Computed values

Sb2Te3, recoiling Te atom, tetradymite structure, bonded to 3 Sb, 140-atom cell at 0 K, at r2SCAN+rVV10's lattice, kicked along [-0.48 1 -0.52 -0.01], 46° from pointing at a bonded neighbour, on a line that passes 0.2 Å from the Te atom 4.3 Å ahead
functional: r²SCAN molecular dynamics
remark: not checked against measurements; from the kinematics of one head-on collision with a free atom
minimum hydrogen ion kinetic energy to reach the recoil threshold for any stable defect: 440 eV
minimum helium ion kinetic energy to reach the recoil threshold for any stable defect: 116 eV
minimum boron ion kinetic energy to reach the recoil threshold for any stable defect: 47.6 eV
minimum fluorine ion kinetic energy to reach the recoil threshold for any stable defect: 30.4 eV
minimum argon ion kinetic energy to reach the recoil threshold for any stable defect: 18.9 eV
minimum arsenic ion kinetic energy to reach the recoil threshold for any stable defect: 14.7 eV